Calculated properties

- bare Pd(111), surface Pd atom (bonded to 9 Pd, and to N of the adsorbate; 0.2 Å above the adsorbate-free surface's top heavy atom) beside reacted NF3 (split into F2N (on Pd) and F (on Pd)), coverage 0.95 per nm²: r2SCAN ΔSCF on r2SCAN+rVV10 geometries (remark: its lab check passed, but had no case like this; other products may be lower) BE(Pd 3d5/2) relative to the Fermi edge with single-line experimental calibration 336.20 eV, ΔBE(Pd 3d5/2) vs. the substrate peak 1.11 eV, initial-state component of the Pd 3d5/2 binding energy shift with respect to the substrate line 0.74 eV, core-hole screening contribution to the Pd 3d5/2 BE shift relative to the substrate signal 0.37 eV